First-principles data

| compound | space group | system | method | remark | result |
|---|---|---|---|---|---|
| MgCd3Zn2S6 | P31m | - | DFT-PBEsol | - | formation energy -0.82 eV per atom |
| β-aluminum titanate | - | Te at the Al position (Te_Al), site fraction 1/12 | PBEsol+DMFT | - | largest lasting moment of a d shell in the paramagnet 0.958 μB; largest instantaneous moment of a d shell 1.401 μB |
| Cd3In2O6 | R3m | Ga at the In position (Ga_In) (5-fold site), site fraction 1/6 | DFT-HSE06 | - | computed widest gap near the Fermi level 1.461 eV; computed gap between filled and empty levels 1.461 eV |
| TaAu | P4/mmm | - | MACE-MPA-0 (machine-learned potential) | - | volume 17.4 Å³ per atom |
| WTiMo2Se8 | Imm2 | neutral Mo-on-Se antisite (site 1 of 4), 24-atom cell, from the pure elements | r²SCAN+rVV10 | doubtful: the cells may differ in a second way, such as a distortion that only some of them made, so their differences needn't come from the stated change | formation energy 3.82 eV |
| HfZr2N | R-3m | F at the N position (F_N), site fraction 1/7 | vdW-DF-cx | doubtful: it includes the strain energy of another functional's geometry | substitution energy 0.40 eV |
| Ga4AlP3Sb2 | Cm | neutral P antisite on the Ga site (P_Ga) (site 2 of 4), 30-atom simulation cell, with respect to the elemental phases | DFT-HSE06 | doubtful: it includes the strain energy of another functional's geometry | formation energy 2.36 eV |
| cobalt distannide | I4/mcm | Pt at the Sn position (Pt_Sn), site fraction 1/16 | r²SCAN+SOC | - | substitution energy 0.09 eV |
| MgBi2O6 | P42/mnm | Nb substituting for Mg, 1 in 4 | HSEsol | doubtful | net spin moment of the cell 0.250 μB; largest spin moment on one atom 0.026 μB |
| Ni6Ge2Si | P-62m | (10-10)-oriented surface, 5.6-Å-thick slab | HSE12s | - | computed band gap 0.00 eV |
| BaMgH4 | Cmcm | (110)-oriented surface, 7.9-Å-thick slab | DFT-HSE06 | - | electron affinity 0.84 eV |
| NbMoN2 | P-6m2 | neutral Nb vacancy, 36-atom cell | v2-sregTM | - | density of states within about 0.4 eV of the Fermi level 0.360 states/eV per atom |
| YLuCu4O8 | I-4 | - | BEEF-vdW | - | computed band gap 0.00 eV |
| Pt4Ag | I4/m | (100)-oriented surface, 9.4-Å-thick slab | vdW-DF3-opt2 | - | work function 5.52 eV |
| Ni4Au2CuAg2 | C2/m | - | DFT-r2SCAN | - | volume 13.7 Å³ per atom |
| CsRb4Br5 | I4/mmm | - | mBEEF | - | electron effective mass 0.42 electron masses |
| Cd3Zn2S2Te3 | Imm2 | - | Stillinger-Weber (force field) | without LO-TO splitting | highest zone-center phonon 405 cm⁻¹ |
| MnFe2Co9 | P4/mmm | - | SevenNet-l3i5 (machine-learned potential) | - | elastic constant C44 129.5 GPa; Poisson's ratio (Hill average) 0.329 |
| Al2SiO5 | Pnnm | Hg substituting for Al (5-fold site), 1 in 8 | DFT (LDA) | doubtful: it includes the strain energy of another functional's geometry | substitution energy 9.90 eV |
| MgZnS2 | Pnma | - | PBEsol+D3(BJ) | - | computed smallest direct gap 2.327 eV |
| CaLa3Pt8 | R3m | neutral La antisite on the Pt site (La_Pt) (site 4 of 4), 48-atom supercell | DFT-r2SCAN | - | mean outward shift of the defect site's first shell of neighbours 0.033 Å; largest shift of a host atom 0.204 Å |
| MnV4PtC2 | Immm | - | DFT-r2SCAN | doubtful: the cell and its end members may not have kept one structure | energy of mixing from V5PtC2 and Mn5PtC2 in the Immm structure -40.10 meV/atom |
| Ba2Ag2CoO2Se2 | I4/mmm | (100)-oriented surface, 4.0-Å-thick slab | DFT-r2SCAN | - | magnetic moment 0.33 μB per atom |
| ScCu2Si | Cmcm | (001) surface, 12.6 Å film | DFT-r2SCAN | - | mean distance to the nearest neighbour 2.444 Å; distance between the film's outermost nuclei 11.79 Å; shortest distance between two atoms 2.264 Å |